First-principles data

Within r2SCAN, Ni13ZnGe8 in P3121 is found to have an atomic volume of 12.0 Å^3/atom.
Within r2SCAN+U, the (0001) surface of BaCrReO6 in P312 is found to have an adsorption energy of atomic hydrogen on a surface anion of -0.66 eV.
CdZn2Te2S in Cmc21 was studied in r2SCAN+rVV10, where its calculated density equals 5.47 g/cm³, its decomposition energy (negative if stable) equals 46 meV per atom and its cohesive energy equals 2.76 eV per atom.
K2GeTe3O12 in R-3m was studied in r2SCAN, where its magnetic moment per atom equals 0.00 Bohr magnetons per atom.
Within r2SCAN, beta-PrZnPO is found to have a calculated density of 5.80 g/cm³ and a decomposition energy (negative if stable) of -100 meV per atom.
Ga8Ge3SbBr32 in C2/m was studied in rev-vdW-DF2, where its calculated density equals 3.96 g/cm³ and its decomposition energy (negative if stable) equals 34 meV per atom.
Within r2SCAN, quasi-harmonic to first order, B19 WIr in Pmma is found to have a mean linear thermal expansion coefficient at 300 K from r2SCAN of 5.8 ×10⁻⁶ K⁻¹, an average linear thermal expansion coefficient from 300 to 1000 K calculated with r2SCAN of 6.0 ×10⁻⁶ K⁻¹, a mode-averaged Grüneisen parameter at 300 K calculated with the r²SCAN functional of 2.27 and a r2SCAN thermal pressure coefficient at 300 K of 6.14 MPa/K.
Within r2SCAN+U, Cu3SiO4(110) surface in I-42m is found to have a γ_surf of 0.73 J/m2.